Calculated properties

ZrC (Fm-3m), dissolved Mg, rich limits set by the pure elements or spontaneous vacancies, ignoring other compounds / RPBE on r2SCAN geometries (remark: the same calculation in r2SCAN missed its lab check; this route is in doubt) / activation energy for Zr-vacancy-mediated diffusion at equilibrium under Zr-rich conditions, referenced to the most stable site 10.05 eV / equilibrium activation energy for diffusion by the Zr vacancy mechanism, relative to its most stable site (C-rich limit) 9.17 eV
ZrN (Fm-3m), dissolved Mg, rich limits set by the pure elements or spontaneous vacancies, ignoring other compounds / optB86b-vdW on r2SCAN geometries (remark: the same calculation in r2SCAN missed its lab check) / activation energy for Zr-vacancy-mediated diffusion at equilibrium under Zr-rich conditions, referenced to the most stable site 6.95 eV / equilibrium activation energy for diffusion by the Zr vacancy mechanism, relative to its most stable site (N-rich limit) 4.13 eV